compound & space group & case & method & remark & result \\
\hline
La4Pt3Cu & Pmm2 & - & PBEsol & - & density of electronic states g(E) within roughly 0.4 eV on either side of the Fermi level 0.793 states/eV per atom \\
Sc-Hf-Cu-Ga compound ScHfCuGa & F$\bar{4}$3m & neutral Ga-on-Sc antisite defect, 32-atom cell & PBEsol & - & density of electronic states g(E) within roughly 0.4 eV on either side of the Fermi level 0.737 states/eV per atom; net spin magnetisation per cell 0.002 Bohr magnetons; maximum local spin moment 0.000 Bohr magnetons \\
Ti$_2$Nb$_4$Mo$_8$AlAg & C2/m & - & PBEsol & doubtful: the average over energy may be far from the value at the Fermi level itself, and can even change the other way & density of electronic states g(E) within roughly 0.4 eV on either side of the Fermi level 0.973 states/eV per atom \\
Mg-La-Cu-Ga compound MgLaCuGa & F$\bar{4}$3m & neutral Ga-on-Mg antisite defect, 32-atom cell & PBEsol & - & density of electronic states g(E) within roughly 0.4 eV on either side of the Fermi level 0.444 states/eV per atom \\
Ta2NbWCo8 & P3m1 & neutral Ta vacancy (next to 12 Co, 3 Ta and 1 W), 36-atom cell & PBEsol & - & density of electronic states g(E) within roughly 0.4 eV on either side of the Fermi level 1.399 states/eV per atom; spin polarization P close to the Fermi level -7.38 %; net spin magnetisation per cell 10.02 Bohr magnetons; maximum local spin moment 0.645 Bohr magnetons \\
Ba-Ag-Cu compound Ba$_2$AgCu & R3m & neutral Cu vacancy, 28-atom cell & r2SCAN & - & density of electronic states g(E) within roughly 0.4 eV on either side of the Fermi level 0.778 states/eV per atom \\
Ta-W-Al compound TaW$_6$Al & P4/mmm & - & r2SCAN & - & density of electronic states g(E) within roughly 0.4 eV on either side of the Fermi level 0.660 states/eV per atom \\
6R-TaSe$_2$ & - & Cd substituting for Ta (site 1 of 2), 1 in 8 & SCAN+rVV10 & doubtful: the cells may differ in a second way, such as a distortion that only some of them made, so their differences needn't come from the stated change & density of electronic states g(E) within roughly 0.4 eV on either side of the Fermi level 0.451 states/eV per atom \\
Sn$_3$Si$_4$C$_3$ & P1 & - & LDA & - & density of electronic states g(E) within roughly 0.4 eV on either side of the Fermi level 0.203 states/eV per atom \\
La-Au-Al compound La$_3$Au$_8$Al$_3$ & P$\bar{1}$ & - & HSE06 & - & density of electronic states g(E) within roughly 0.4 eV on either side of the Fermi level 0.419 states/eV per atom \\
1T-HfTe2 & P-3m1 & Na substituting for Hf, 1 in 9 & r2SCAN & - & density of electronic states g(E) within roughly 0.4 eV on either side of the Fermi level 0.319 states/eV per atom \\
V-Cu-Al compound V$_2$CuAl & P4/mmm & Ag substituting for Cu, 1 in 8 & HSE06 & - & density of electronic states g(E) within roughly 0.4 eV on either side of the Fermi level 0.635 states/eV per atom \\
Hf4Nb2Al3C3 & C2/c & - & LAK & - & density of electronic states g(E) within roughly 0.4 eV on either side of the Fermi level 0.322 states/eV per atom \\
Zr$_5$N$_5$O$_2$ & C2/m & neutral N vacancy (4-fold site), 36-atom cell & HSE06 & - & density of electronic states g(E) within roughly 0.4 eV on either side of the Fermi level 0.116 states/eV per atom \\
magnesium rhodium aluminum germanide (Mg$_2$RhAl$_4$Ge$_2$) & C2/m & - & LDA & - & density of electronic states g(E) within roughly 0.4 eV on either side of the Fermi level 0.266 states/eV per atom \\
ZrIr2 & Fd-3m & - & HSE06 & - & density of electronic states g(E) within roughly 0.4 eV on either side of the Fermi level 0.754 states/eV per atom \\
strontium nickel oxide (SrNi$_3$O$_4$) & Pm$\bar{3}$n & - & AM05 & - & density of electronic states g(E) within roughly 0.4 eV on either side of the Fermi level 0.611 states/eV per atom \\
Pd-Cu-Zn compound Pd$_6$CuZn$_2$ & Fmmm & neutral H interstitial, 27-atom cell & HSE12s & - & density of electronic states g(E) within roughly 0.4 eV on either side of the Fermi level 0.246 states/eV per atom \\
W-Ru compound W$_3$Ru & Pm$\bar{3}$n & - & MS0 & - & density of electronic states g(E) within roughly 0.4 eV on either side of the Fermi level 0.925 states/eV per atom \\
HfTiSe$_3$Te & P2$_1$/m & In substituting for Ti, 1 in 4 & r²SCAN+D3(BJ) & doubtful: the average over energy may be far from the value at the Fermi level itself, and can even change the other way & density of electronic states g(E) within roughly 0.4 eV on either side of the Fermi level 0.257 states/eV per atom \\
Zr-In compound ZrIn$_3$ & I4/mmm & - & PBEsol & - & density of electronic states g(E) within roughly 0.4 eV on either side of the Fermi level 0.386 states/eV per atom \\
IrB3 & P63/mmc & neutral B vacancy (4-fold site), 32-atom cell & mTASK & - & density of electronic states g(E) within roughly 0.4 eV on either side of the Fermi level 0.381 states/eV per atom \\
Ni-Pt-Al compound Ni$_7$PtAl$_4$ & Pm & - & vdW-DF2 & - & density of electronic states g(E) within roughly 0.4 eV on either side of the Fermi level 0.568 states/eV per atom \\
copper indium silicide (Cu$_6$InSi) & Pmm2 & neutral Si-on-Cu antisite defect (site 4 of 4), 32-atom cell & r2SCAN & - & density of electronic states g(E) within roughly 0.4 eV on either side of the Fermi level 0.251 states/eV per atom \\